First-principles data

La-doped m-ZrO2 (P21/c), 6.25 cat% La, with 1.56% compensating O vacancies (-2% biaxial strain relative to the polar phase's (001) plane, lowest-energy orientation for this phase, one Zr30La2O63 SQS cell) was studied in r2SCAN+rVV10 (remark: not checked against measurements), where its tr(ε^S)/3 (static, relative) equals 19.7, its out-of-plane static permittivity at fixed strain, long axis along the film normal and twofold axis in plane equals 17.3, its average high-frequency dielectric constant ε∞ equals 4.91, its smallest principal component of the clamped static dielectric tensor equals 17.0, its ε2^S (static, ε1^S ≤ ε2^S ≤ ε3^S, principal values) equals 20.6 and its ε_max^S (static, largest principal value) equals 21.5.